At the HSE06 level, TaTiGe (Fmmm) (remark: without LO-TO splitting) shows a top optical phonon of 336 cm-1.